Simulation summary

Calculations on a neutral gold-site vacancy in AuSbSe₃Sr [No. 11] (24 atoms/cell) with r2SCAN yield a DOS within ~0.4 eV of E_F of 0.095 states/eV per atom.
Calculations on Rh₃Sn(111) surface [No. 221] (film thickness 4.5 Å) with PBEsol+DMFT yield a maximum dynamically screened moment of a d shell in the paramagnetic state of 0.148 μ_B, a maximum short-time (τ = 0) d-shell moment of 1.255 μ_B and an effective mass enhancement of 1.243.
Calculations on a tellurium substitutional on copper in Ca₂CuO₃ (dicalcium cuprate) [No. 71] (on 1 of 5 sublattice sites) with HISS yield a DOS within ~0.4 eV of E_F of 0.074 states/eV per atom.
With HSE06, we obtain for a zinc substitutional on gallium in AsBGaP [No. 160] (biaxially strained by -1.2% in the ordered crystal's own (0001) plane, 1 out of 7) (remark: doubtful: it includes the strain energy of another functional's geometry) a substitution energy of 0.83 eV.
Calculations on 6H-BaFeO₃ with PBEsol yield a formation energy per atom of -2.08 eV/atom.
Calculations on an antimony substitutional on germanium in BrClGe [No. 31] (on 1 of 8 sublattice sites) with r²SCAN+rVV10 yield a unit-cell parameter a of 3.768 Å, a b lattice parameter of 6.704 Å, a cell parameter along the c axis of 7.065 Å, an avg. dopant–NN distance (6 neighbors) of 2.971 Å and a ΔV_atom/V_atom of 2.280 %.
Calculations on a neutral Se-on-Tl antisite (8-fold site) in Tl2SiSe3 [P-1] (36-atom cell) with r²SCAN+rVV10 yield a calculated occupied-unoccupied gap of 0.000 eV.
Calculations on a palladium substitutional on platinum in Au₃Pt [No. 187] (on 1 of 9 sublattice sites) with PBEsol yield a substitution energy of -0.18 eV.
Calculations on Cu2ZnSiTe2Se2 [P1] with r2SCAN yield a hole effective mass m_h* harmonically averaged over directions of 0.286 m_0 and an enthalpy of mixing ΔH_mix from the P1 end members Cu₂ZnSiTe₄ and Cu₂ZnSiSe₄ of 14.79 meV atom⁻¹.
With r²SCAN-L, we obtain for NZn₃Zr₃ [No. 227] a DOS within ~0.4 eV of E_F of 0.648 states/eV per atom.
With vdW-DF3-opt2, we obtain for AgAl₂Zr₂(100) surface [No. 127] (film thickness 13.2 Å) (remark: doubtful: it includes the strain energy of another functional's geometry) a surface energy σ of 1.98 J/m^2.
Calculations on a neutral tin antisite on the germanium site in C₃GeSi₃Sn [No. 6] (32 atoms/cell) with HSE06 yield a DOS within ~0.4 eV of E_F of 0.071 states/eV per atom.
Calculations on AsSTh(101) surface [No. 129] (film thickness 7.2 Å) with r²SCAN+D4 yield a surface energy σ of 1.07 J/m^2.
Experimentally, bulk SnS (Pnma) has a band gap of 1.07 eV. Calculations on the (001) surface plane of SnS (tin monosulfide) [No. 129] (film thickness 23.0 Å) with HISS+SOC yield a calculated bandgap of 1.19 eV.
Calculations on AgInBi [F-43m] with LDA (remark: doubtful) yield a DOS within ~0.2 eV of E_F of 0.629 states/eV per atom and a ⟨v_F⟩ of 8.016 10⁵ m/s.
With MACE-MPA-0 (machine-learned potential), we obtain for Ag₂CuIn₄ [No. 12] a modulus of rigidity (Hill average) of 13.78 GPa, an aggregate Young's modulus Y (VRH) of 37.91 GPa, a Poisson's ratio (Hill) of 0.376, a longitudinal acoustic velocity (polycrystalline average) of 2.949 km/s, a v_t (polycrystal) of 1.317 km/s and a θ_D^el of 157.7 K.
Calculations on a rhodium substitutional on palladium in Ca₂H₄Pd [No. 139] (on 1 of 5 sublattice sites) with TASK yield a net magnetic moment of the simulation cell (spin only) of 1 μ_B and a highest spin moment of any atom of 0.516 μ_B.
Calculations on the (001) surface of LiRuO3 [P21/m] (7.1 Å film) with r2SCAN yield a calculated bandgap of 0.00 eV.
Calculations on Ag₂KRbTe₂(11-20) surface [No. 164] (film thickness 9.5 Å) with HSE06 yield a calculated min. direct gap of 2.308 eV.
With PBEsol, we obtain for N₃Sc₂Zr(10-10) surface [No. 164] (film thickness 13.8 Å) a calculated bandgap of 0.00 eV.
With PET-OMat-S (machine-learned potential), we obtain for FeMnSi₂Y(100) surface [No. 119] (film thickness 7.7 Å) a surface energy σ of 1.92 J/m^2.
With r2SCAN, we obtain for Pt₃Rh(11-20) surface [No. 166] (film thickness 6.9 Å) a mean NN distance of 2.616 Å, a film thickness (nucleus to nucleus) of 5.274 Å and a min. internuclear distance of 2.572 Å.
Calculations on Ag₂Al₂Mg [No. 2] with AM05 yield a DOS within ~0.4 eV of E_F of 0.276 states/eV per atom.
With rVV10, we obtain for HfS₆TaZr [No. 149] a DOS within ~0.4 eV of E_F of 0.423 states/eV per atom.